Calculated properties

compound, space group, system, functional, volume [Å^3/atom]
TaNbO₄, "Cmmm, no. 65", at a pressure of 3 GPa, DFT (PBEsol), 11.5